DFT results

Formula  Space group  Case  Method  Average distance between the defect B and its 3 neighbouring Si atoms in a supercell of 64 lattice sites sampled at a single k-point [Å]  Al–B bond length at the defect (64-site supercell, single k-point) [Å]
diamond cubic Si  Fd3̄m  B_Si–Al_Si, defect charge -1, point group C3v  RPBE at r2SCAN's lattice  2.046  2.216